DFT results

* amorphous Ga2O3 (a-Ga2O3), Ga atom (neighbours O at 1.85, 1.88, 1.92, 1.92 and 2.09 Å; nearest metal Ga at 2.88 Å; 4.54 Å from the defect) at an O vacancy (charge +1; the missing O was bonded to 2 Ga; nearest metals Ga at 1.7 Å, Ga at 1.9 Å, Ga at 3.0 Å, Ga at 3.5 Å and Ga at 3.6 Å): HSE06 on r²SCAN geometries (remark: a learned potential made the glass; this form is never the stable one in HSE06) s-projected atomic spin population (PAW sphere) 0.001 electrons, p contribution to the atom's net spin in its projector augmented-wave (PAW) sphere 0.000 electrons, local d spin magnetization in the PAW sphere 0.001 electrons